With r²SCAN+D3(BJ), we obtain for Cl (space group Cmce) (remark: doubtful) a hole eff. mass (directional harmonic avg.) of 3.905 m0.

With DFT (LDA), we obtain for CaN6 (space group Fddd) (-3.6% biaxial strain in the (100) plane, other dimensions held) (remark: doubtful) a hole eff. mass (directional harmonic avg.) of 5.186 m0.

Calculations on NbBiBa2O6 (space group C2/m) with DFT (r2SCAN) (remark: doubtful) yield a hole eff. mass (directional harmonic avg.) of 0.392 m0.

With optB88-vdW, we obtain for O (space group Cmme) a hole eff. mass (directional harmonic avg.) of 1.550 m0.

With rVV10, we obtain for C16H10CdN4S4 (space group C2) (remark: doubtful) a hole eff. mass (directional harmonic avg.) of 3.924 m0.

With TASK, we obtain for YScTl2Se4 (space group P2/m) a hole eff. mass (directional harmonic avg.) of 0.295 m0.

Calculations on CuAg2F4 (space group Cmce) (-0.5% biaxial strain in the (001) plane) with DFT (r2SCAN) yield a hole eff. mass (directional harmonic avg.) of 1.734 m0, a highest spin magnetic moment among all atomic sites of 0.714 μB, a strain energy per atom of 0.168 meV atom⁻¹ and an average in-plane stress (tensile positive) of -0.329 GPa.

Calculations on In2Al2STe3 (space group P3m1) with vdW-DF-cx yield a hole eff. mass (directional harmonic avg.) of 0.213 m0.

Calculations on ordered Zr0.75Ti0.25O2 (space group I-42m) (+1.6% biaxial strain in the (001) plane) with hybrid DFT (HSE06) (remark: doubtful) yield a hole eff. mass (directional harmonic avg.) of 1.656 m0.

With DFT (r2SCAN), we obtain for OsTlBr6 (space group R-3m) (-0.75% uniaxial strain along [11-20]) a hole eff. mass (directional harmonic avg.) of 1.392 m0 and a highest spin magnetic moment among all atomic sites of 1.988 μB.

With hybrid DFT (HSE06), we obtain for SrHOF (space group P63mc) (remark: doubtful) a hole eff. mass (directional harmonic avg.) of 7.484 m0.

With DFT (r2SCAN), we obtain for ordered Si0.5Sn0.5 (space group P3m1) (-2.25% biaxial strain in the (0001) plane) a hole eff. mass (directional harmonic avg.) of 0.148 m0, a strain energy per atom of 13.85 meV atom⁻¹ and an average in-plane stress (tensile positive) of -3.753 GPa.

Calculations on Rb2PdH6 (space group Fm-3m) (-1% biaxial strain in the (001) plane) with hybrid DFT (HSE06) (remark: doubtful) yield a hole eff. mass (directional harmonic avg.) of 3.534 m0.

With DFT (r2SCAN), we obtain for cubic perovskite NiKF3 (+1.5% biaxial strain in the (001) plane, other dimensions held) (remark: doubtful) a hole eff. mass (directional harmonic avg.) of 8.772 m0.

Calculations on Cd3HgS4 (space group Amm2) (-1.5% biaxial strain in the (010) plane) with DFT (r2SCAN) yield a hole eff. mass (directional harmonic avg.) of 0.317 m0, a median ħω of optical transitions of 5.679 eV, a strain energy per atom of 3.206 meV atom⁻¹ and an average in-plane stress (tensile positive) of -1.193 GPa.

With mBJ, we obtain for YMgNO (space group Pca21) (on the lattice of MgLaNO) (remark: doubtful) a hole eff. mass (directional harmonic avg.) of 0.969 m0.

With LAK, we obtain for SrCaS2O8 (space group R-3) (-1.6% uniaxial strain along [0001]) a hole eff. mass (directional harmonic avg.) of 3.016 m0.

Calculations on Zr2SnSrO6 (space group R3) (at 16 GPa) with DFT (r2SCAN) yield a hole eff. mass (directional harmonic avg.) of 2.107 m0.

Calculations on As4Se2S3 (space group C2/c) (-3.6% uniaxial strain along [100], other dimensions held) with MGGAC yield a hole eff. mass (directional harmonic avg.) of 0.463 m0 and a median ħω of optical transitions of 4.796 eV.

With r²SCAN+rVV10, we obtain for ordered WSe1.5Te0.5 (space group P-6m2) a hole eff. mass (directional harmonic avg.) of 0.775 m0.

With DFT (LDA), we obtain for SnIn2PbO6 (space group R-3) (at 1.5 GPa) (remark: doubtful) a hole eff. mass (directional harmonic avg.) of 1.621 m0.

Calculations on Nb2BaO6 (space group Pmma) (+2.4% biaxial strain in the (001) plane, other dimensions held) with DFT-PBEsol (remark: doubtful) yield a hole eff. mass (directional harmonic avg.) of 2.916 m0.

With r²SCAN+D3(BJ), we obtain for Bi2Ag2O2SSe (space group P4mm) a hole eff. mass (directional harmonic avg.) of 0.466 m0.

With DFT-PBEsol, we obtain for Cs2SiH6 (space group Fm-3m) (+2% uniaxial strain along [001]) (remark: doubtful) a hole eff. mass (directional harmonic avg.) of 1.686 m0.